Calculated properties

With DFT-r2SCAN, we obtain for FeRh4Ir (No. 47) a states at the Fermi level per eV per atom of its element (Fe 3d) of 0.76, a states at the Fermi level per eV per atom of its element (Rh 4d) of 1.35 and a states at the Fermi level per eV per atom of its element (Ir 5d) of 0.94.
Calculations on Ca3Mg3In2Ga (P-62m) with DFT-r2SCAN yield a states at the Fermi level per eV per atom of its element (Ca 3d) of 0.50, a states at the Fermi level per eV per atom of its element (In 5s) of 0.019, a states at the Fermi level per eV per atom of its element (In 5p) of 1.15, a states at the Fermi level per eV per atom of its element (Ga 4s) of 0.021 and a states at the Fermi level per eV per atom of its element (Ga 4p) of 1.12.
Calculations on TbRu2Si2 (I4/mmm) with DFT-r2SCAN yield a states at the Fermi level per eV per atom of its element (Tb 5d) of 0.53, a states at the Fermi level per eV per atom of its element (Ru 4d) of 0.48 and a states at the Fermi level per eV per atom of its element (Si 3p) of 0.17.
With DFT-r2SCAN, we obtain for YNiSn (No. 189) a states at the Fermi level per eV per atom of its element (Y 4d) of 0.38, a states at the Fermi level per eV per atom of its element (Ni 3d) of 0.31, a states at the Fermi level per eV per atom of its element (Sn 5s) of 0.023 and a states at the Fermi level per eV per atom of its element (Sn 5p) of 0.18.
With DFT-r2SCAN, we obtain for LuAuIn (No. 189) a states at the Fermi level per eV per atom of its element (Lu 5d) of 0.44, a states at the Fermi level per eV per atom of its element (Lu 4f) of 0.001, a states at the Fermi level per eV per atom of its element (Au 5d) of 0.053, a states at the Fermi level per eV per atom of its element (In 5s) of 0.024 and a states at the Fermi level per eV per atom of its element (In 5p) of 0.25.
With DFT-r2SCAN, we obtain for SrN2 (strontium pernitride) (No. 15) a states at the Fermi level per eV per atom of its element (Sr 4d) of 0.078 and a states at the Fermi level per eV per atom of its element (N 2p) of 0.18.
With DFT-r2SCAN, we obtain for Ba6RhPt2 (Pnnm) a states at the Fermi level per eV per atom of its element (Ba 5d) of 0.58, a states at the Fermi level per eV per atom of its element (Rh 4d) of 0.098 and a states at the Fermi level per eV per atom of its element (Pt 5d) of 0.039.
With DFT-r2SCAN, we obtain for Sc3Pd3Zn2 (No. 193) a states at the Fermi level per eV per atom of its element (Sc 3d) of 1.36, a states at the Fermi level per eV per atom of its element (Pd 4d) of 0.16 and a states at the Fermi level per eV per atom of its element (Zn 3d) of 0.011.
Calculations on Ca2MgPd (No. 123) with DFT-r2SCAN yield a states at the Fermi level per eV per atom of its element (Ca 3d) of 0.69 and a states at the Fermi level per eV per atom of its element (Pd 4d) of 0.095.
Calculations on Ta6PtAl (No. 200) with DFT-r2SCAN yield a states at the Fermi level per eV per atom of its element (Ta 5d) of 1.12, a states at the Fermi level per eV per atom of its element (Pt 5d) of 0.41 and a states at the Fermi level per eV per atom of its element (Al 3p) of 0.21.
With DFT-r2SCAN, we obtain for Mo2RhIr (No. 25) a states at the Fermi level per eV per atom of its element (Mo 4d) of 0.77, a states at the Fermi level per eV per atom of its element (Rh 4d) of 0.45 and a states at the Fermi level per eV per atom of its element (Ir 5d) of 0.42.
Calculations on Mg7Pd (No. 166) with DFT-r2SCAN yield a states at the Fermi level per eV per atom of its element (Pd 4d) of 0.088.
Calculations on Ni2PtSi2 (No. 127) with DFT-r2SCAN yield a states at the Fermi level per eV per atom of its element (Ni 3d) of 0.14, a states at the Fermi level per eV per atom of its element (Pt 5d) of 0.10 and a states at the Fermi level per eV per atom of its element (Si 3p) of 0.11.
Calculations on MnRhO4 (I41md) with r²SCAN+U yield a states at the Fermi level per eV per atom of its element (Mn 3d) of 0.045, a states at the Fermi level per eV per atom of its element (Rh 4d) of 0.28 and a states at the Fermi level per eV per atom of its element (O 2p) of 0.090.
With DFT-r2SCAN, we obtain for Sc2CoSi (No. 38) a states at the Fermi level per eV per atom of its element (Sc 3d) of 0.50, a states at the Fermi level per eV per atom of its element (Co 3d) of 0.67 and a states at the Fermi level per eV per atom of its element (Si 3p) of 0.33.
Calculations on Ta5FeRu6 (No. 71) with DFT-r2SCAN yield a states at the Fermi level per eV per atom of its element (Ta 5d) of 0.35, a states at the Fermi level per eV per atom of its element (Fe 3d) of 0.59 and a states at the Fermi level per eV per atom of its element (Ru 4d) of 0.35.
With DFT-r2SCAN, we obtain for CaYPd5As2 (No. 123) a states at the Fermi level per eV per atom of its element (Ca 3d) of 0.090, a states at the Fermi level per eV per atom of its element (Y 4d) of 0.29, a states at the Fermi level per eV per atom of its element (Pd 4d) of 0.15, a states at the Fermi level per eV per atom of its element (As 4s) of 0.026 and a states at the Fermi level per eV per atom of its element (As 4p) of 0.20.
With DFT-r2SCAN, we obtain for Y2RhSb (No. 38) a states at the Fermi level per eV per atom of its element (Y 4d) of 0.24, a states at the Fermi level per eV per atom of its element (Rh 4d) of 0.25, a states at the Fermi level per eV per atom of its element (Sb 5s) of 0.010 and a states at the Fermi level per eV per atom of its element (Sb 5p) of 0.21.
With r²SCAN+rVV10, we obtain for FrYCuS3 (Cmcm) a states at the Fermi level per eV per atom of its element (Y 4d) of 0.043, a states at the Fermi level per eV per atom of its element (Cu 3d) of 0.73 and a states at the Fermi level per eV per atom of its element (S 3p) of 0.44.
Calculations on ScPdAgAu (I-4m2) with DFT-r2SCAN yield a states at the Fermi level per eV per atom of its element (Sc 3d) of 0.72, a states at the Fermi level per eV per atom of its element (Pd 4d) of 0.12, a states at the Fermi level per eV per atom of its element (Ag 4d) of 0.039 and a states at the Fermi level per eV per atom of its element (Au 5d) of 0.045.
With r²SCAN+rVV10, we obtain for BaScSb (P4/nmm) a states at the Fermi level per eV per atom of its element (Ba 5d) of 0.85, a states at the Fermi level per eV per atom of its element (Sc 3d) of 0.60, a states at the Fermi level per eV per atom of its element (Sb 5s) of 0.008 and a states at the Fermi level per eV per atom of its element (Sb 5p) of 0.066.
With DFT-r2SCAN, we obtain for YCuZn2 (No. 63) a states at the Fermi level per eV per atom of its element (Y 4d) of 0.94, a states at the Fermi level per eV per atom of its element (Cu 3d) of 0.062 and a states at the Fermi level per eV per atom of its element (Zn 3d) of 0.011.
With DFT-r2SCAN, we obtain for La4RuRh (P21/c) a states at the Fermi level per eV per atom of its element (La 5d) of 0.73, a states at the Fermi level per eV per atom of its element (La 4f) of 0.067, a states at the Fermi level per eV per atom of its element (Ru 4d) of 0.16 and a states at the Fermi level per eV per atom of its element (Rh 4d) of 0.11.
Calculations on La3Co4Al4 (I-43m) with DFT-r2SCAN yield a states at the Fermi level per eV per atom of its element (La 5d) of 0.63, a states at the Fermi level per eV per atom of its element (La 4f) of 0.094, a states at the Fermi level per eV per atom of its element (Co 3d) of 0.79 and a states at the Fermi level per eV per atom of its element (Al 3p) of 0.43.